| Crystal | Symmetry | System | Method | Remark | Result |
|---|---|---|---|---|---|
| a-SiO₂ (4.1 OH/nm²) | - | C atom (in C2H2; bonded to H and C, and to Si of the surface) of reacted C2H2 (inserted into a surface Si-O bond), θ = 0.69 nm⁻² | r²SCAN on r²SCAN+rVV10 geometries | one small patch, and a learned potential made the glass; the surface is metastable, as it has a lower form; other products may be lower | ground-state Bader charge of C -0.67 e; QTAIM charge of C in the presence of the core hole, including the hole's charge -1.51 e; extra electrons in the adsorbate's Bader volumes with the core hole relative to the ground state (overestimate of charge transfer) 0.35 |
| amorphous-phase InGaZnO₄ | - | Zn atom (bonded to 5 O; 3.22 Å from the defect) at interstitial H (charge -1; as H on metal; nearest metals In at 2.1 Å, In at 2.1 Å, Zn at 2.7 Å, Ga at 2.7 Å and In at 2.7 Å) | r2SCAN | such values missed their lab check; a learned potential made the glass; usually not the lowest form at this charge | QCC C_Q for Zn-67 16.6 MHz; quadrupole asymmetry parameter η 0.33 |
| β-phase Ga₂O₃(2̄01) with an amorphous Al₂O₃ overlayer | - | O atom (bonded to 4 Ga at 1.91 to 2.11 Å; 5.9 Å into the β-Ga2O3 from the interface) in a stack | PBEsol ΔSCF on HSE06 geometries | atoms' shifts narrowly missed their lab check; one small model of the interface; the glass has partly ordered | O 1s XPS chemical shift from the mean line in the interior of the β-Ga₂O₃ layer 0.04 eV; initial-state part of the O 1s shift (relative to the mean line inside the β-Ga2O3) 0.14 eV; final-state (screening) part of the O 1s shift (relative to the mean line inside the β-Ga2O3) -0.10 eV |
| theta-CuAl2 | I4/mcm | Ru on Cu's site | r2SCAN | not checked against measurements | trace of the relaxation volume tensor 3.7 Å3; dE_f/dε for biaxial strain in the (001) plane, tension positive -43 meV/%; dE_f/dε (uniaxial stress ∥ [100], tensile ε > 0) -14 meV/% |
| free-standing HfO₂ slab (parent phase: polar orthorhombic Pca21, orientation: (111), cation layers: 8) | - | polar axis along c, clean surfaces | one-shot HSE06 on r²SCAN+rVV10 orbitals and geometries | not checked against measurements; the k-mesh can miss a band edge | ionization energy at the positive polar face 4.32 eV; ionization energy of the negative polar surface 7.99 eV; electron affinity (EA) on the face with positive polarisation charge 1.77 eV; electron affinity (EA) on the face with negative polarisation charge 5.45 eV; calculated bandgap energy (counting any surface states) 2.5 eV |
| hydroxylated m-ZrO₂(1̄11), OH_br density = 4.5 nm⁻² (br = bridging) | - | reaction O-H* + SiH(NMe2)3 → O-SiH(NMe2)2* + HNMe2 (first ligand exchange), cell cross-section 1.33 nm² parallel to the surface | transition-state theory on r²SCAN+rVV10 | this method missed its lab check on barriers; a more strongly bound state lies off this path | log₁₀ of the first-order rate constant for reaction from the adsorbed state, in s⁻¹, at 100 °C 4.5; log₁₀ of the first-order rate constant for reaction from the adsorbed state, in s⁻¹, at 200 °C 6.2; log₁₀ of the first-order rate constant for reaction from the adsorbed state, in s⁻¹, at 300 °C 7.3; log₁₀ of the first-order rate constant for reaction from the adsorbed state, in s⁻¹, at 400 °C 8.0 |
| gaseous TiF4 | - | name: titanium tetrafluoride | binary-encounter-Bethe (BEB) theory on Hartree-Fock orbitals with an ωB97M-V threshold | not checked against measurements; Hartree-Fock's electronic state may differ from DFT's | electron-impact total ionization cross section (TICS) at 20 eV 0.475 Å²; electron-impact total ionization cross section (TICS) at 30 eV 2.47 Å²; electron-impact total ionization cross section (TICS) at 50 eV 4.72 Å²; electron-impact total ionization cross section (TICS) at 70 eV 5.80 Å²; electron-impact total ionization cross section (TICS) at 100 eV 6.42 Å²; electron-impact total ionization cross section (TICS) at 200 eV 6.15 Å² |
| reaction Ti(N(CH3)2)2(NH3)* → Ti(N(CH3)2)2* + NH3* on N/Ti-terminated TiN(100) | - | - | rev-vdW-DF2 | this method missed its lab check | transition-state energy relative to the adsorbed reactant 0.54 eV |
| the reaction BHBr2* → BBr2* + H* on W(110) | - | - | optB88-vdW//rev-vdW-DF2 | not checked against measurements | Δ_rE for separately adsorbed species 0.18 eV |
| gas-phase dissociation SiMe3F → SiMe3 + F | - | - | r²SCAN-D4//ωB97X-D3(BJ) | not checked against measurements | 0 K bond dissociation energy 6.72 eV |
| neutral He atom interacting with a neutral Sr atom in vacuum | - | state: lowest found, ratio: interaction energy / unscreened nuclear repulsion energy | scalar-relativistic r²SCAN | not checked against measurements | ratio of the interatomic potential to the unscreened nuclear Coulomb repulsion at 0.7 Å 0.0503; ratio of the interatomic potential to the unscreened nuclear Coulomb repulsion at 0.8 Å 0.0380; ratio of the interatomic potential to the unscreened nuclear Coulomb repulsion at 0.9 Å 0.0294; ratio of the interatomic potential to the unscreened nuclear Coulomb repulsion at 1 Å 0.0229; ratio of the interatomic potential to the unscreened nuclear Coulomb repulsion at 1.1 Å 0.0179; ratio of the interatomic potential to the unscreened nuclear Coulomb repulsion at 1.2 Å 0.0138 |
| O vacancy in amorphous Al₂O₃ stack with Mo(110) electrodes | - | site coordinated to 2 Al and 1 Mo, 2.5 Å from the electrode's surface plane at interface 2, 8.9×10¹³ cm⁻² | r2SCAN | one site in one model; not checked against measurements | defect formation energy for electrons exchanged with the electrode Fermi level, with respect to O₂ molecules 5.71 eV; O scavenging energy, site to electrode interstitial (negative if favorable) 4.95 eV; ΔE for O transfer from this site to the nearest interface (negative = exothermic) 1.81 eV |
| c-boron nitride | - | N-site C, lowest-energy configuration for each charge state | HSE06 | not checked against measurements | formation energy relative to the unstrained crystal at -1.5% hydrostatic volume strain, charge -1, Fermi energy at the valence band edge 82 meV; formation energy relative to the unstrained crystal at +1.5% hydrostatic volume strain, charge -1, Fermi energy at the valence band edge -81 meV; change in defect formation energy at -2% biaxial strain in the (001) plane, most favorable orientation, charge state -1, Fermi level at the VBM 63 meV; change in defect formation energy at +2% biaxial strain in the (001) plane, most favorable orientation, charge state -1, Fermi level at the VBM -352 meV; ΔE_form (-1% strain, uniaxial stress ∥ [110], q = -1, E_F at VBM, most stable orientation) -10 meV; ΔE_form (+1% strain, uniaxial stress ∥ [110], q = -1, E_F at VBM, most stable orientation) -90 meV |
| gas-phase reaction SrEt2 → SrHEt + C2H4 | - | - | r²SCAN-D4//PBE0-D3(BJ) | not checked against measurements | ΔH(298 K) of reaction 99.9 kJ mol⁻¹ |
| oxygen vacancy in amorphous In–Ga–Zn–O (In:Ga:Zn = 5:1:6) | - | 162-atom supercell, sample 2 | r²SCAN + transition-state theory | a learned potential made the glass; not checked against measurements; corrected for the glass's own relaxation | activation energy for defect diffusion (charge +2, 100–400 °C) 1.39 eV; log D_0 (base 10, D_0 in cm²/s) from the Arrhenius relation D = D_0 exp(-E_a/kT), q = +2, 100 to 400 °C -0.2 |
| (110)-oriented rock-salt MgO/BeO superlattice | - | 1/1 periodicity in cation planes, mechanically free, P21 space group, pseudocubic axes chosen so that a ≤ b | r²SCAN+rVV10 | this method missed its lab check; the rock-salt cell is probably only metastable | soft-mode frequency ω_s in the a direction 236 1/cm; frequency of the soft mode polarized along b 330 1/cm; frequency of the soft mode polarized along c 414 1/cm; ratio of the soft-mode dielectric strength to the ionic permittivity along a 0.13; b-axis soft-mode contribution normalized to the b-axis ionic dielectric constant 0.13; soft-mode fraction of the ionic dielectric constant along c 0.54 |
| Si vacancy with added 4 H near the interface of SiO2 on the polar faces of 4H-SiC | - | 3.2 Å deep in 4H-SiC, interface 1, Si-face (0001) 4H-SiC/SiO₂ | r2SCAN | one site in one model; the defect moves or rebonds away from this site; not checked against measurements | passivation energy gain relative to 4 free H atoms (positive = bound), for charge 0 both with and without the added atoms 16.22 eV; binding energy (positive if bound) relative to 4 free H atoms (Fermi level at the VBM of 4H-SiC) 13.83 eV |
| LuZn3 | Pnma | r2SCAN structure, axes b < a < c | r²SCAN + Boltzmann transport with a constant relaxation time | this method missed its lab check on Hall coefficients for a constant mean free path; a component's sign depends on the scattering that is assumed | ordinary low-field Hall coefficient R_H for B ∥ a at 295 K (negative for electrons) 5.71 ×10⁻¹⁰ m³/C; ordinary R_H at 295 K (H ∥ b, low-field limit, negative if electron-like) 0.193 ×10⁻¹⁰ m³/C; ordinary Hall resistivity per unit field ρ_H/B at 295 K for weak B along c (negative for electron-like conduction) 4.20 ×10⁻¹⁰ m³/C; directionally averaged low-field Hall coefficient R_0 at T = 295 K 3.37 ×10⁻¹⁰ m³/C |
| amorphous 5:1:3 indium-gallium-zinc oxide | - | O atom (bonded to 2 In and 1 Ga; 2.85 Å from the defect) at an O vacancy (charge +2; the missing O was bonded to 2 In and 1 Zn; nearest metals Zn at 2.2 Å, In at 2.3 Å, In at 2.7 Å, Zn at 3.2 Å and In at 3.3 Å) | r2SCAN | such values missed their lab check; a learned potential made the glass | ¹⁷O QCC (C_Q) 5.03 MHz; quadrupole asymmetry parameter η 0.77 |
| amorphous Si₃N₄ with 4.3×10¹⁴ cm⁻² NH₂ and 4.3×10¹⁴ cm⁻² NH | - | reaction MoOF4 → MoOF3* + F* (opening one of the surface's Si-N bonds), cell footprint 1.16 nm² | r²SCAN+rVV10 | not checked against measurements; its edge-sharing tetrahedra may be unusually reactive; one patch of a glass that a learned potential made; the slab has a lower form | reaction energy before product desorption, relative to the separated reactants -1.67 eV |
| cobalt aluminide | Pm3̄m | V_Co–S complex, S coordination: 8 Al + 6 Co, vacancy E_f included, S ref.: H₂S with H₂ evolved, Co ref.: pure element | RPBE on rescaled r²SCAN geometries | not checked against measurements; run without spin, though r2SCAN would give the crystal moments | energy of solution ΔE_sol (ZPE not included) 3.36 eV; ΔE_sol (with r2SCAN ZPE correction) 3.26 eV |
| fluorite calcium fluoride | - | Ca monovacancy, lowest-energy configuration for each charge state | r2SCAN | the supercell may bias an open shell's anisotropy; not checked against measurements | lowest principal value of the elastic dipole tensor for q = -1, E_F = E_VBM (positive = expansive) 1.8 eV; middle principal elastic dipole moment at charge -1, Fermi level at VBM (sign convention: positive expands the crystal) 6.8 eV; maximum principal elastic dipole, charge -1, E_F − E_VBM = 0 (positive for expansion) 7.2 eV |
| Si(100)(2×1) with Cl–Si–Si–Cl dimers after replacement of Cl by F to a coverage of 3.4 × 10¹⁴ atoms/cm² | - | recoil ejection of SiF from the surface, 1.18 nm² cell, 0 K, one simulation of a 8.091 eV kick along the outward normal to the whole SiF unit, which is anchored by 3 Si-Si bonds and whose Si sits 1.93 Å below the top atom | r²SCAN molecular dynamics | - | largest displacement of any substrate atom when the SiF fragment breaks free of the surface 1.12 Å |
| dissociative electron attachment to gas-phase ZnCl₂ yielding Cl⁻ and ZnCl | - | - | r²SCAN-D4//ωB97X-D3(BJ) | not checked against measurements | thermochemical threshold at 0 K 0.79 eV |
| CdSr | Pm3̄m | structure optimized with r2SCAN | HSE06 | - | ⟨v_F⟩ 8.41 ×10⁵ m/s |
| titanium monosilicide | Pnma | unsupported Ø 0.76 nm nanowire with [100] axial orientation, made, modeled as a periodic Ti₁₀Si₁₀ cell of 20 atoms | PBEsol on rescaled r²SCAN geometries | functionals differ widely on its moments | maximum atomic magnetic moment 0.00 μB |
| amorphous-phase In₂O₃ | - | O atom (bonded to 3 In; 2.60 Å from the defect) at interstitial H (charge -1; as H on metal; nearest metals In at 1.9 Å, In at 2.0 Å, In at 2.9 Å, In at 3.0 Å and In at 3.2 Å) | LAK on r²SCAN geometries | such values missed their lab check; a learned potential made the glass; usually not the lowest form at this charge | ¹⁷O QCC (C_Q) 5.05 MHz |
| gaseous BCl2(NCO) | - | name: dichloro(isocyanato)borane | ωB97M-V without VV10//ωB97X-D3(BJ) | not checked against measurements | mean static electronic polarizability volume α′ 9.46 Å3 |
| bare Ru(0001) slab | - | reaction Ta(NMe2)5 → C10H29N5Ta* + H* (by C-H scission; Ta(NMe2)5 = pentakis(dimethylamido)tantalum) at a full inhibitor layer of (dimethylamino)trimethylsilane (bound by SiMe3(NMe2) → SiC5H14N* + ½ H2; 1.9 per nm²), in-plane cell area 1.57 nm², pressure of the gas 10 Pa | transition-state theory on rev-vdW-DF2//r²SCAN+rVV10 | not checked against measurements; an unconfirmed saddle; assumes that the H is carried off; the inhibitors move aside, over an unknown barrier; with estimated vibrations | base-10 logarithm of the per-site net rate in s⁻¹ at 150 °C, assuming no competing reactions -9.3; base-10 logarithm of the per-site net rate in s⁻¹ at 250 °C, assuming no competing reactions -8.6; base-10 logarithm of the per-site net rate in s⁻¹ at 350 °C, assuming no competing reactions -8.1 |
| second intermediate in the aqueous cleavage of the Ge-Si bond of GeH(GeH3)(SiH3)-SiH3 (a cluster model of SiGe) by F⁻ | - | 3 further explicit waters, etchant at 1 mol/L, direct path with no adduct; at this point: with the bond broken and a new group on the center | ωB97M-V/SMD//B3LYP-D4 | - | net atomic charge of the germanium centre from intrinsic atomic orbitals 0.54 e; charge of the departing Si atom in the intrinsic atomic orbital basis -0.27 e |
| pristine Cu(111) after an uptake of 4.6 F atoms nm⁻² | - | recoil ejection of CuF from the surface, kick along the outward normal to the group CuF as a whole with ligands that it shared with its neighbours, which has 9 Cu-Cu and 2 F-Cu bonds to the surface and whose Cu lies 1.45 Å below the highest atom, 0.66 nm² cell at 0 K | PBEsol on r²SCAN geometries | the same calculation in r2SCAN missed its lab check on differences between elements' cohesive energies | unrelaxed removal energy of neutral CuF (all atoms fixed) 5.30 eV |
| the rock-salt TiN(001) / CsCl-type RuAl(110) junction | - | listed from the bottom up, matched at 4:3 surface cells, strained by up to 2.9%, each crystal's close-packed rows turned from the last one's by 11° | r2SCAN | this method missed its lab check; an idealized interface; it has moments that may be an artifact | work of adhesion (W_adh) between the lower TiN slab and the upper RuAl slab 2.18 J m-2 |